Compound, Space group, Theory, Modulus of elasticity in shear [GPa], Young's modulus [GPa]
triclinic barium pyrovanadate, P-1, r2SCAN, 21, 56
tetragonal Li2LaNb2O7, I4/mmm, r2SCAN, 69, 171
SnS2, R-3m, r²SCAN+rVV10, 23, 57
tetragonal Nb5Ga3, I4/mcm, PBEsol, 84, 219
HfFeCo4, F-43m, r2SCAN, 77, 204
orthorhombic MnVO4, Pnma, r²SCAN+U, 39, 101
cubic Tl2Ge2O7, Fd-3m, r²SCAN+rVV10, 76, 204
A15 Mo3Ir, -, PBEsol, 120, 319
MoPt4, I4/m, r2SCAN, 116, 307
Heusler ScNi2In, -, r2SCAN, 60, 157
orthorhombic Nb3SiTe6, Pnma, r²SCAN+rVV10, 26, 63
HfZn2Ga, P4/mmm, r2SCAN, 77, 190
SnV4O12, P-1, r2SCAN, 31, 76
Bi5Rh2O12, C2/m, r2SCAN, 52, 139
monoclinic Pd6Ag3Sb, C2/m, r2SCAN, 39, 109
orthorhombic BaCu2S2, Pnma, r2SCAN, 35, 91
tetragonal Ba2Bi, I4/mmm, r²SCAN+rVV10, 16, 39
orthorhombic barium indate, Pbca, r2SCAN, 25, 65
orthorhombic ordered Ge0.5Si0.5O2, C2221, r2SCAN, 33, 63
orthorhombic Ba2CuGeSi2, Fmmm, r²SCAN+rVV10, 44, 105
cubic ordered In0.75Al1.25O3, Ia-3d, r2SCAN, 95, 243
HfZr2O, C2/c, r2SCAN, 71, 184
PtIn6Ge2O9, Fm-3m, r²SCAN+rVV10, 57, 152
tetragonal Sc2O, I41/amd, r²SCAN+rVV10, 76, 190
monoclinic PdIrO4, P2/m, r2SCAN, 94, 245
trigonal Sc4In2O9, P-3c1, r2SCAN, 79, 208
tetragonal MnCoSi4, I4/m, r2SCAN, 96, 234
As4SeS2, R-3m, r²SCAN+rVV10, 22, 54
tetragonal Mn7Pd9, I4/mmm, r2SCAN, 67, 175
GaGeTe, R-3m, r2SCAN, 17, 41
In2AlAsSe3, Cm, r²SCAN+rVV10, 21, 52
SrPd4As2, P42/mnm, r2SCAN, 43, 114